r2SCAN+U run on cubic HoCu₃Mn₄O₁₂ (Im-3) finished: interband ε2 (0.5 eV) = 4.4, interband ε2 (0.75 eV) = 2.1, interband ε2 (1 eV) = 1.5, interband ε2 (1.25 eV) = 1.4, interband ε2 (1.5 eV) = 1.4, interband ε2 (2 eV) = 3.9
r²SCAN run on Zr4SnSbN2 (P-6m2) finished: interband ε2 (3 eV) = 14, interband ε2 (5 eV) = 7.3
r²SCAN run on SrNbO3 (Pnma) finished: interband ε2 (0.5 eV) = 1.2, interband ε2 (0.75 eV) = 0.36, interband ε2 (1 eV) = 0.20, interband ε2 (1.25 eV) = 0.16, interband ε2 (1.5 eV) = 0.13, interband ε2 (2 eV) = 0.10
r²SCAN run on tetragonal Sr₂PtCu₃Sn₄ (P-4m2) finished: interband ε2 (3 eV) = 8.6, interband ε2 (5 eV) = 6.7
r2SCAN+rVV10 run on tetragonal Li₃Sr₂HgSb₄ (P-4m2) finished: interband ε2 (0.5 eV) = 9.9, interband ε2 (0.75 eV) = 3.2, interband ε2 (1 eV) = 3.6, interband ε2 (1.25 eV) = 4.2, interband ε2 (1.5 eV) = 4.5, interband ε2 (2 eV) = 7.0
r²SCAN run on tetragonal LaPt₂AuSi (P4/nmm) finished: interband ε2 (0.5 eV) = 85, interband ε2 (0.75 eV) = 36, interband ε2 (1 eV) = 27, interband ε2 (1.25 eV) = 18, interband ε2 (1.5 eV) = 14, interband ε2 (2 eV) = 8.8
r²SCAN run on orthorhombic Ca₃Rh₈B₆ (Fmmm) finished: interband ε2 (0.5 eV) = 31, interband ε2 (0.75 eV) = 24, interband ε2 (1 eV) = 25, interband ε2 (1.25 eV) = 25, interband ε2 (1.5 eV) = 24, interband ε2 (2 eV) = 16
r²SCAN run on tetragonal SrRuSn₃ (I4mm) finished: interband ε2 (0.5 eV) = 52, interband ε2 (0.75 eV) = 31, interband ε2 (1 eV) = 25, interband ε2 (1.25 eV) = 39, interband ε2 (1.5 eV) = 23, interband ε2 (2 eV) = 16
r²SCAN run on tetragonal Ca₂AgAl (P4/mmm) finished: interband ε2 (0.5 eV) = 62, interband ε2 (0.75 eV) = 37, interband ε2 (1 eV) = 18, interband ε2 (1.25 eV) = 10, interband ε2 (1.5 eV) = 9.0, interband ε2 (2 eV) = 7.3
r²SCAN run on trigonal La₂Rh₃PdIn₂ (P3m1) finished: interband ε2 (0.5 eV) = 91, interband ε2 (0.75 eV) = 48, interband ε2 (1 eV) = 30, interband ε2 (1.25 eV) = 27, interband ε2 (1.5 eV) = 20, interband ε2 (2 eV) = 17
r²SCAN run on hexagonal Ti₄InSnN₂ (P-6m2) finished: interband ε2 (3 eV) = 12, interband ε2 (5 eV) = 12
r²SCAN run on YScAs2 (R-3m) finished: interband ε2 (0.5 eV) = 2.2, interband ε2 (0.75 eV) = 0.31, interband ε2 (1 eV) = 3.0, interband ε2 (1.25 eV) = 14, interband ε2 (1.5 eV) = 15, interband ε2 (2 eV) = 12
r²SCAN run on tetragonal Sc₃Zn₂Ga (P4/mmm) finished: interband ε2 (3 eV) = 14, interband ε2 (5 eV) = 8.0
r²SCAN run on tetragonal La₂MgPd₃Ga₄ (P-4m2) finished: interband ε2 (0.5 eV) = 87, interband ε2 (0.75 eV) = 49, interband ε2 (1 eV) = 34, interband ε2 (1.25 eV) = 27, interband ε2 (1.5 eV) = 18, interband ε2 (2 eV) = 13
r²SCAN run on orthorhombic LaCo₃Si₂ (Imma) finished: interband ε2 (0.5 eV) = 37, interband ε2 (0.75 eV) = 52, interband ε2 (1 eV) = 33, interband ε2 (1.25 eV) = 30, interband ε2 (1.5 eV) = 26, interband ε2 (2 eV) = 19
r²SCAN run on La2Ir2Sn (Immm) finished: interband ε2 (3 eV) = 17, interband ε2 (5 eV) = 9.1
r²SCAN run on monoclinic La₂Nb₃Si₄ (P2₁/c) finished: interband ε2 (0.5 eV) = 47, interband ε2 (0.75 eV) = 41, interband ε2 (1 eV) = 33, interband ε2 (1.25 eV) = 27, interband ε2 (1.5 eV) = 25, interband ε2 (2 eV) = 19
r²SCAN run on tetragonal Y₂NbIr₄Ge₃ (P-4m2) finished: interband ε2 (3 eV) = 16, interband ε2 (5 eV) = 11
r²SCAN run on orthorhombic LaCuAuGa₂ (Imm2) finished: interband ε2 (3 eV) = 8.8, interband ε2 (5 eV) = 7.1
r²SCAN run on MgPdPtAu (Pmmm) finished: interband ε2 (0.5 eV) = 31, interband ε2 (0.75 eV) = 24, interband ε2 (1 eV) = 18, interband ε2 (1.25 eV) = 20, interband ε2 (1.5 eV) = 22, interband ε2 (2 eV) = 24
r²SCAN run on cubic Yb₄As₃ finished: interband ε2 (0.5 eV) = 2.9, interband ε2 (0.75 eV) = 0.53, interband ε2 (1 eV) = 3.4, interband ε2 (1.25 eV) = 9.4, interband ε2 (1.5 eV) = 16, interband ε2 (2 eV) = 6.6
r2SCAN+rVV10 run on monoclinic Ba₂SrIn₂Bi₄ (C2/m) finished: interband ε2 (3 eV) = 18, interband ε2 (5 eV) = 5.7
r2SCAN+rVV10 run on RhVSe4 (Cm) finished: interband ε2 (3 eV) = 15, interband ε2 (5 eV) = 6.8
r²SCAN run on cubic RbNa₂Si₁₇ (Fd-3m) finished: interband ε2 (3 eV) = 8.7, interband ε2 (5 eV) = 15
r²SCAN run on Cu6ZnGa2 (C2/m) finished: interband ε2 (3 eV) = 9.9, interband ε2 (5 eV) = 7.3
r²SCAN run on orthorhombic FePt₂ (Cmcm) finished: interband ε2 (3 eV) = 16, interband ε2 (5 eV) = 6.5
r²SCAN run on orthorhombic Tm₆Ni₂Ga (Immm) finished: interband ε2 (3 eV) = 12, interband ε2 (5 eV) = 5.6
r²SCAN run on tetragonal Ca₂MgAl (P4/mmm) finished: interband ε2 (3 eV) = 7.0, interband ε2 (5 eV) = 2.8
r²SCAN run on La3Pd4Ga2 (C2/m) finished: interband ε2 (0.5 eV) = 97, interband ε2 (0.75 eV) = 51, interband ε2 (1 eV) = 35, interband ε2 (1.25 eV) = 27, interband ε2 (1.5 eV) = 21, interband ε2 (2 eV) = 12
r2SCAN+U run on tetragonal BaU₄O₁₀ (I4/mmm) finished: interband ε2 (0.5 eV) = 4.3, interband ε2 (0.75 eV) = 1.8, interband ε2 (1 eV) = 2.3, interband ε2 (1.25 eV) = 1.6, interband ε2 (1.5 eV) = 1.4, interband ε2 (2 eV) = 0.80
r2SCAN+U+rVV10 run on monoclinic Cs₂TlCu₂Cl₆ (C2/m) finished: interband ε2 (0.5 eV) = 0.01, interband ε2 (0.75 eV) = 1.4, interband ε2 (1 eV) = 3.6, interband ε2 (1.25 eV) = 3.7, interband ε2 (1.5 eV) = 1.4, interband ε2 (2 eV) = 1.2
r²SCAN run on monoclinic HfRuZn₁₁ (C2/m) finished: interband ε2 (0.5 eV) = 93, interband ε2 (0.75 eV) = 65, interband ε2 (1 eV) = 47, interband ε2 (1.25 eV) = 36, interband ε2 (1.5 eV) = 28, interband ε2 (2 eV) = 22